Formula  Space group  System  Theory  Remark  Result
PrIrPt intermetallic  Imma  -3% uniaxial deformation along [100]  LDA  -  N(E) within ~0.2 eV of E_F 3.239 states/eV per atom; spin polarization near E_F 76.21 %; maximum local spin moment 1.927 μ_B
HfTe₂ (hafnium ditelluride)  P6₃mc  under 4.5 GPa  rVV10  -  N(E) within ~0.2 eV of E_F 0.323 states/eV per atom
Y3ScO  Pm-3m  -  HSE06  -  N(E) within ~0.2 eV of E_F 1.128 states/eV per atom
SrLa intermetallic  P3̄m1  in the CaLa lattice  PBEsol  -  N(E) within ~0.2 eV of E_F 1.361 states/eV per atom; free-carrier plasma energy averaged over all directions 2.870 eV; intraband plasma energy for polarisation parallel to the basal plane 2.913 eV; intraband plasma energy for polarisation parallel to the c axis 2.782 eV; ⟨ρλ⟩ (orientational average) 19.20 10⁻¹⁶ Ω m²; ρλ figure of merit for basal-plane transport 19.28 10⁻¹⁶ Ω m²
PdAuSb2  P-3m1  -  r2SCAN  -  N(E) within ~0.2 eV of E_F 0.380 states/eV per atom; average Fermi velocity 7.758 10⁵ m/s; free-carrier plasma energy averaged over all directions 6.327 eV; intraband plasma energy for polarisation parallel to the basal plane 6.643 eV; intraband plasma energy for polarisation parallel to the c axis 5.642 eV; ⟨ρλ⟩ (orientational average) 12.17 10⁻¹⁶ Ω m²
W₂MoRu intermetallic  Fm3̄m  -  vdW-DF3-opt1  -  N(E) within ~0.2 eV of E_F 1.112 states/eV per atom; average Fermi velocity 3.864 10⁵ m/s
Mo₃Co₃Al₂ intermetallic  R32  under 8 GPa  PBEsol  -  N(E) within ~0.2 eV of E_F 0.830 states/eV per atom
barium yttrium antimonide (BaYSb)  P4/nmm  in the BaCaSb lattice  SOGGA  doubtful: the average over energy may be far from the value at the Fermi level itself, and can even change the other way  N(E) within ~0.2 eV of E_F 1.641 states/eV per atom